{"formula": "MnSe", "sg": "#225", "case": "(001) facet, t_film = 13.1 Å", "xc": "RPBE", "remark": "not the ground state", "vacuum work function [eV]": 3.85}
{"formula": "Cd3Sc", "sg": "#194", "case": "(0001) facet, t_film = 7.2 Å", "xc": "r2SCAN", "remark": "doubtful", "density of states within about 0.2 eV of the Fermi energy [states/eV per atom]": 0.406}
{"formula": "GaInNAs", "sg": "#156", "case": "silicon at the indium position, substituted fraction x = 1/9", "xc": "PBE", "substitution energy [eV]": -1.15}
{"formula": "HfZrO4", "sg": "P21/c", "case": "(010) surface, 9.8 Å film", "xc": "PBE", "surface energy [J/m²]": 1.11}
{"formula": "zinc blende Si0.5Ge0.5", "observed": "Si0.5Ge0.5 (alloy, amorphous): optical gap 1.43 eV (film, hydrogenated a-Si,Ge:H, about 50 at.% Ge, magnetron sputtered, Tauc plot)", "xc": "LDA", "calculated band gap [eV]": 0.45}
{"formula": "SbPO4", "sg": "P21/m", "case": "sheet, 2 layers", "xc": "PBE+D4", "calculated band gap [eV]": 3.71}
{"formula": "CuAgS", "sg": "#63", "case": "(100) facet, t_film = 7.8 Å", "xc": "PBEsol", "surface energy [J/m²]": 0.31}
{"formula": "Ga4Al2N3P3", "sg": "Cm", "case": "C substituting for N (site 2 of 3), 16.7% C", "xc": "PBEsol", "density of states within about 0.4 eV of the Fermi energy [states/eV per atom]": 0.106}